DFT results

* hexagonal La3CrAlS7 in P6_3, Se substituting for S (site 1 of 3), 1 in 14: N12 (remark: doubtful: the moment doesn't fit the electron count, so bands are partly filled on this k-mesh) cell spin magnetic moment 7.503 μ_B, largest on-site spin moment 3.201 μ_B
* cubic Mn7CdO12 in Im-3, neutral missing Mn atom (4-fold site), 40-atom cell: HISS cell spin magnetic moment 47 μ_B, largest on-site spin moment 3.648 μ_B
* trigonal Ga2Al2NP3 in P3m1, C substituting for P (next to 1 Al and 3 Ga), 16.7% C: PBEsol (remark: doubtful) cell spin magnetic moment 0.107 μ_B, largest on-site spin moment 0.021 μ_B
* orthorhombic ordered Cd0.75Zn0.25O in Cmmm, neutral missing Cd atom (site 2 of 2), 32-atom cell: PBEsol (remark: doubtful) cell spin magnetic moment 0.202 μ_B, largest on-site spin moment 0.023 μ_B
* rhombohedral P4N3Cl11 in R3, Si substituting for N, 1 in 6: r2SCAN+rVV10 cell spin magnetic moment 1 μ_B, largest on-site spin moment 0.281 μ_B
* ilmenite-type LN in R-3, Se substituting for Li, 1 in 8: MS0 cell spin magnetic moment 0.999 μ_B, largest on-site spin moment 0.376 μ_B
* tavorite LiFeSO4F in P-1, neutral missing S atom, 32-atom cell: r2SCAN+rVV10 (remark: doubtful: a reported test of magnetic order or of stability may not show what is said of it) cell spin magnetic moment 0.000 μ_B, largest on-site spin moment 3.947 μ_B
* tetragonal ordered Mg0.5Cd0.25Hg0.25Se in I-42m, Bi substituting for Se, 1 in 16: TM (remark: doubtful) cell spin magnetic moment 0.333 μ_B, largest on-site spin moment 0.115 μ_B
* In3Ga5Se4S4 in P3m1, Br substituting for Se (site 2 of 4), 1 in 12: r2SCAN+D4 cell spin magnetic moment 1 μ_B, largest on-site spin moment 0.154 μ_B
* orthorhombic CuSiO3 (copper metasilicate) in Pmma, Mo substituting for Si, 1 in 8: rVV10 (remark: not the ground state) cell spin magnetic moment 6 μ_B, largest on-site spin moment 0.631 μ_B
* rhombohedral CaThI6 in R-3, neutral Ca-on-Th antisite, 32-atom cell: LDA (remark: doubtful: the moment doesn't fit the electron count, so bands are partly filled on this k-mesh) cell spin magnetic moment 1.76 μ_B, largest on-site spin moment 0.125 μ_B
* FrSrF3 in Pm-3m, neutral F vacancy, 35-atom cell: PBEsol cell spin magnetic moment 1 μ_B, largest on-site spin moment 0.025 μ_B
* trigonal ScGeSb3Te7 in P3m1, Zn substituting for Sb (site 3 of 3), 1 in 9: B1WC (remark: doubtful) cell spin magnetic moment 0.500 μ_B, largest on-site spin moment 0.099 μ_B
* trirutile zinc tantalate, C substituting for O (site 1 of 2), 4.17% C: r2SCAN cell spin magnetic moment 2 μ_B
* orthorhombic Cu2O3 (dicopper trioxide) in Cmmm, neutral missing Cu atom (site 2 of 3), 30-atom cell: HSEsol cell spin magnetic moment 11 μ_B, largest on-site spin moment 1.051 μ_B
* HfVBr6 in P-31m, Se substituting for Br, 1 in 18: HLE16 (remark: doubtful) cell spin magnetic moment 8.001 μ_B, largest on-site spin moment 2.924 μ_B
* Ga6Al2NP7 in Cm, neutral Al vacancy (site 2 of 2), 48-atom cell: r2SCAN (remark: doubtful) cell spin magnetic moment 1 μ_B
* monoclinic Al3N2P in Cm, neutral missing N atom (site 4 of 4), 36-atom cell: r2SCAN+rVV10 cell spin magnetic moment 1 μ_B, largest on-site spin moment 0.077 μ_B
* rhombohedral Na2SrSnI6 in R3, Te substituting for I (site 1 of 2), 1 in 18: PBEsol cell spin magnetic moment 1 μ_B, largest on-site spin moment 0.247 μ_B
* orthorhombic SiCl2 (silicon dichloride) in Pnma, Bi substituting for Si, 1 in 8: rMGGAC (remark: doubtful) cell spin magnetic moment 0.003 μ_B, largest on-site spin moment 0.003 μ_B
* reidite (zirconium orthosilicate) in I4_1/a, Ga substituting for Si, 1 in 10: optB88-vdW (remark: doubtful: the moment doesn't fit the electron count, so bands are partly filled on this k-mesh) cell spin magnetic moment 0.879 μ_B, largest on-site spin moment 0.066 μ_B
* cubic double perovskite strontium aluminum niobate, Co substituting for Nb, 1 in 4: r2SCAN cell spin magnetic moment 2 μ_B, largest on-site spin moment 1.342 μ_B
* rhombohedral ordered Mg0.125Zn0.875O in R3m, Cu substituting for Zn (site 1 of 7), 1 in 21: PBEsol cell spin magnetic moment 1 μ_B, largest on-site spin moment 0.546 μ_B
* beta-magnesium molybdate, Ta substituting for Mg (site 2 of 2), 1 in 4: PBEsol cell spin magnetic moment 3 μ_B, largest on-site spin moment 0.390 μ_B